Calculated properties

LC-ωPBE-D3(BJ)/SMD//B3LYP-D4 run on NH3-assisted hydrolysis of the B-O bond in B(OH)F-OSi(OH)3 (a borosilicate glass cluster model) in aqueous solution, 3 further explicit waters, etchant at 1 mol/L, associative path (remark: this method missed its lab check; the change with temperature is unreliable) finished: log₁₀(k_TST/s⁻¹) per bond (80 °C, [etchant] = 1 M) = 4.2
DD-PBE0 on HSE06 geometries run on zircon-type HfSiO4, F(O)-Y(Hf), charge +1, spin 1/2, about Cs symmetry, nucleus: Si with 4 O at 1.60 to 1.69 Å, 1.69 Å from the atom with the most spin (remark: the isotropic part lacks core polarization) finished: ²⁹Si Fermi contact term = 28.3 MHz, silicon-29 dipolar hyperfine coupling constant (A∥ − A_iso)/2 = 1.08 MHz
r2SCAN+rVV10 + harmonic transition-state theory on rescaled r2SCAN geometries and vibrations run on hexagonal TaN (space group P-62m), S(i) diffusion, at rest S takes a site of N and pushes that atom out, in the fastest direction, along [001], under 1 bar each of H2S and H2, as if the solution stayed dilute and no compound formed (remark: not checked against measurements; the small cell strains the interstitial, raising its energy; the small cell strains the saddle, raising its energy; one saddle of the network is mostly a move of host atoms, with an assumed prefactor; a lower path may have been missed) finished: base-10 logarithm of the permeability in atoms per meter per second at 100 °C = -105.1, base-10 logarithm of the permeability in atoms per meter per second at 400 °C = -49.8, base-10 logarithm of the permeability in atoms per meter per second at 800 °C = -24.0
DD-PBE0 on HSE06 geometries run on bixbyite In2O3, N(O)-V(In), charge 0, spin 1, on the In site with 6 O at a mean 2.19 Å, about C1 symmetry, nucleus: In with 5 O at 2.12 to 2.16 Å, 3.42 Å from the atom with the most spin finished: indium-115 quadrupole coupling constant eQV_zz/h = 251 MHz, ∫(ρ↑ − ρ↓) dV over the atom's Voronoi cell = 0.010 electrons
r2SCAN+rVV10 run on clean Ru(0001) surface, band of the C-C stretch of CH bonded to two C and Co (mixed with the bend of CH bonded to two C and Co; the higher in wavenumber of 2 such; 2 modes per cell) at the reacting site after the step CoCp(CO)2 → Co(C5H5)(CO)* + CO*, 1.0 nm² cell (remark: the product may have lower forms) finished: average length of the stretching bonds = 1.426 Å, longitudinal Cartesian force constant between the bonded atoms = 27.7 eV/Å², fraction of the band's vibrational character from the assigned motion = 79 %
r2SCAN+rVV10 run on a shorted capacitor of tetragonal (P4mm) KNbO3 (001) between Ir-ended IrAl(001) electrodes, 16 cation planes thick, ending in NbO2 below and KO above, CsCl-type IrAl strained to fit the film, abrupt single-domain model, polarized toward the top interface, planes counted from the interface that the polarization points away from (remark: not checked against measurements; the electrode is strained by up to 6.1%) finished: DOS at the Fermi level in cation layer 7 = 0.0017 per eV per cation, DOS at the Fermi level in cation layer 8 = 5.8e-05 per eV per cation, DOS at the Fermi level in cation layer 9 = 0.0049 per eV per cation, DOS at the Fermi level in cation layer 10 = 0.00019 per eV per cation, DOS at the Fermi level in cation layer 11 = 0.019 per eV per cation, DOS at the Fermi level in cation layer 12 = 0.00063 per eV per cation
r2SCAN on HSE06 geometries run on monoclinic HfO2 (space group P2_1/c), Ca(Hf)-S(O), charge -1, spin 1/2, on the O site with 3 Hf at a mean 2.08 Å, about C1 symmetry, nucleus: Ca with 6 O at 2.19 to 2.40 Å and 1 S at 2.90 Å, part of the defect, 2.9 Å from the atom with the most spin (remark: this charge is never the stable one) finished: C_Q(⁴³Ca) = -3.42 MHz, ∫(ρ↑ − ρ↓) dV over the atom's Voronoi cell = 0.017 electrons
r²SCAN run on hexagonal La2O3 (space group P-3m1), Hf(La)-N(O), charge -2, at a 4-fold site of O, C1 but nearly Cs symmetry, local vibrational mode: the 2nd highest of 2, mainly a stretch of Hf-N (remark: its lab check passed, but had no case like this; may lie within the host's longitudinal optical band) finished: harmonic ¹⁴N → ¹⁵N isotope shift for the defect N atom = -3.6 cm⁻¹
HISS run on rutile (TiO2), Tc(Ti), net spin 3 μB at charge -2 and 4 μB at charge -3 (remark: a lower electronic state was found; depends on the cell's size; such values missed their lab check) finished: vertical defect-to-conduction-band transition energy, initial charge -3 = 1.95 eV
r2SCAN on HSE06 geometries run on β-Si3N4 (space group P63/m), Mg on Si's site next to Ti on Si's site, charge -1, spin 1/2, about C1 symmetry, nucleus: Si with 4 N at 1.72 to 1.74 Å, 1.74 Å from the atom with the most spin, the higher in isotropic coupling's size of 2 such (remark: the isotropic part lacks core polarization) finished: ²⁹Si Fermi contact term = 27.9 MHz, silicon-29 dipolar hyperfine coupling constant (A∥ − A_iso)/2 = 0.22 MHz
PBEsol run on α-cristobalite SiO2(101) with 2.4 OSiMe3 and 2.4 OH per nm², band of the antisymmetric Si-C stretch of CH3 bonded to Si (mixed with the rock of CH3 bonded to Si; motion of the slab's own bonds; one mode per cell) at the reacting site before the step O-H* + HfCl4 → O-HfCl3* + HCl, 1.6 nm² cell (remark: not checked against measurements; one of several forms of this termination; less sure, as it couples to atoms that were held) finished: integrated IR absorption intensity per cell, polarised along the surface normal = 0.0 km/mol
rev-vdW-DF2 run on hydroxylated monoclinic ZrO2(-111), with 4.5 bridging OH per nm², ordered monolayer of the silanetriol C10H7F17O3Si (O-H* + R-Si(OH)3 → O-Si(OH)2R* + H2O, R = 1H,1H,2H,2H-perfluorodecyl), 2.25 molecules per nm², 1 per cell (remark: this kind of calculation missed its lab check; such changes were mostly too negative; the silanes aren't cross-linked; protons moved, so the layer isn't quite the equation's product; includes a rearrangement of the surface) finished: work function shift relative to the uncoated surface, from the vacuum potential step in the absence of band bending = 0.33 eV
LAK on r2SCAN geometries run on amorphous Ga-Zn oxide (Ga:Zn = 1:1), Ga atom (bonded to 4 O; 2.57 Å from the defect) at interstitial H (charge -1; as a hydroxyl; nearest metals Ga at 2.4 Å, Ga at 2.6 Å, Zn at 2.7 Å, Ga at 2.8 Å and Ga at 2.8 Å) (remark: such values missed their lab check; a learned potential made the glass; metals trap two of the electrons) finished: ⁷¹Ga quadrupolar coupling constant C_Q = 21.0 MHz
HSE06 run on AlN, Re(Al), charge -1, spin 5/2, about C3v symmetry, nucleus: Al with 4 N at 1.85 to 1.90 Å, 3.02 Å from the atom with the most spin, mean of 9 alike finished: ²⁷Al nuclear quadrupole coupling constant (NQCC) = -3.84 MHz, asymmetry parameter η = 0.50, ∫(ρ↑ − ρ↓) dV over the atom's Voronoi cell = 0.043 electrons, s-projected spin magnetization within the atom's PAW sphere = 0.002 electrons, net p-electron spin within the atom's projector augmented-wave sphere = 0.005 electrons, integrated d spin density inside the atomic PAW sphere = 0.007 electrons
PBEsol with a finer k-mesh on r2SCAN+rVV10 geometries run on (111)-oriented polar orthorhombic Hf0.5Zr0.5O2 (space group Pca2_1) between short-circuited (0001)-oriented ruthenium electrodes, 6 cation planes thick, ordered alloy, hcp Ru strained to fit the film, abrupt single-domain model, polarization counted from cubic fluorite, with Sn in place of all the outermost cations at its top interface, at the top electrode (remark: the same calculation in r2SCAN+rVV10 missed its lab check; includes any change in the interface's bonding) finished: change in the interfacial barrier E_C − E_F on ferroelectric switching (P away from minus toward the electrode) = 0.29 eV
RPBE run on Pt(111) surface under 3% biaxial tension (remark: the program warned about an electronic state) finished: E_vac − E_F = 5.46 eV
RPBE//r2SCAN+rVV10 run on initially unpassivated silver (111) surface with oxygen adsorbed to an areal density of 20.8 atoms/nm², 0.86 nm² cell (remark: a rebuilt layer, which a real surface needn't reach; r2SCAN+rVV10 missed its lab check on level shifts; the slab may be too thin) finished: WF = 4.80 eV, shift in work function (ΔΦ) caused by the surface modification = 0.54 eV
RPBE run on Ru/Nb(110), single adatom at a close-packed step (remark: the same calculation in r2SCAN+rVV10 missed its lab check on metal adatoms; the adatom is metastable, as it's lower once it enters or rearranges the surface; the slab's magnetism may be an artefact) finished: adsorption energy at the step foot, relative to the free atom (negative = bound) = -6.335 eV
LAK on r2SCAN geometries run on amorphous In-Ga-Zn-O (In:Ga:Zn = 2:1:2), metal with a share of the trapped electrons at an O vacancy (charge 0) (remark: such values missed their lab check, which had only other elements; a learned potential made the glass; some sites may ionize in a larger cell) finished: average magnitude of C_Q = e²qQ/h for ¹¹⁵In over the 5 sites with In–O coordination number 5 = 153 MHz
a mean-field microkinetic model on RPBE//rev-vdW-DF2 (worse than guessing on published processes) run on Ni2Al3 growth by thermal ALD from nickel acetylacetonate, Ni(acac)2, and then Al(C2H5)3 on aluminum-terminated Ni2Al3(10-11), doses: 10 Pa for 2 s then 100 Pa for 10 s, with 5 s purges, acac: acetylacetonate (remark: this model missed its lab check; the precursor already loosens a ligand as it lands; the model has no sink for the precursor's carbon, so any that stays limits growth; no growth of Ni2Al3, with solid Al2O3 favoured; that may be false, as this functional puts deposition too far uphill) finished: net Al GPC at 100 °C = 0.00 atoms/nm², net Ni GPC at 100 °C = 0.00 atoms/nm²
r²SCAN run on a-In-Ga-O (cation ratio In:Ga = 1:5), O atom (neighbours Ga at 1.87 Å (which has 4 O), Ga at 1.90 Å (4 O), Ga at 2.03 Å (4 O); 2.38 Å from the defect) at an O vacancy (charge 0; the missing O was bonded to 1 In and 2 Ga; nearest metals Ga at 1.4 Å, In at 1.7 Å, Ga at 2.6 Å, Ga at 3.5 Å and Ga at 3.5 Å) (remark: not checked against measurements; a learned potential made the glass; includes a lasting rearrangement of the glass; with the core hole its sign may differ) finished: initial-state O 1s core-level shift (CLS) from the mean O binding energy in the defect-free film = 0.14 eV, initial-state O 1s core-level shift (CLS) from the same atom's binding energy in the pristine structure = 1.16 eV
harmonic transition-state theory on r2SCAN+rVV10//rev-vdW-DF2 run on the reaction CHC(O)CCO* → CHC(C)O* + CO* on Ir(100) (remark: the same calculation in rev-vdW-DF2 missed its lab check on barriers) finished: 200 °C forward rate constant, log10(k/s⁻¹) = 9.5, 300 °C forward rate constant, log10(k/s⁻¹) = 10.2, 400 °C forward rate constant, log10(k/s⁻¹) = 10.7, log10 k_b (s⁻¹ per site, unit coverages) at 300 °C = 1.2
TASK on r2SCAN geometries run on GaN (P63mc) with Sn on 1.39% of the N sites (6.1×10²⁰ cm⁻³), periodic array of neutral dopants, at the undoped r2SCAN lattice, no spin-orbit coupling (remark: not checked against measurements) finished: calculated band centre of the majority-spin Sn p impurity band in the band gap above the VBM = 1.30 eV, calculated lower edge of the majority-spin Sn p in-gap level relative to the valence band maximum = 1.24 eV, calculated upper edge of the majority-spin Sn p in-gap level relative to the VBM = 1.37 eV, occupation of the in-gap majority-spin Sn p state = 100 %, on-site Sn contribution to the majority-channel Sn p state in the forbidden gap = 34 %
ωB97X-D3(BJ) run on the reactant complex of the gas-phase protolysis In(CH3)3 + H2O2 → In(CH3)2(OOH) + CH4, singlet finished: distance between the In and C atoms whose bond is broken in the reaction = 2.18 Å, In-C Mayer bond order (bond broken by the reaction) = 0.97, distance between the H and O atoms whose bond is broken in the reaction = 0.98 Å, H-O Mayer bond order (bond broken by the reaction) = 0.94, In–O separation for the bond created by the reaction = 2.49 Å, MBO(In–O) for the bond formed during the reaction = 0.21